First-principles data

Within MACE-MPA-0 (machine-learned potential), InScB4N6 [#156] is found to have a c11 of 420.9 GPa, a c12 of 116.4 GPa, a c13 of 175.9 GPa, a c33 of 420.6 GPa and a c44 of -87.26 GPa.

Na2WF4Cl2 [#123] was studied in PET-MAD-S 1.6 (machine-learned potential) (remark: doubtful: it relaxed to a cell whose proportions differ from the given one's by over 8%), where its c11 equals 97.72 GPa, its c12 equals 0.25 GPa, its c13 equals -1.64 GPa, its c33 equals 9.68 GPa and its c44 equals -6.42 GPa.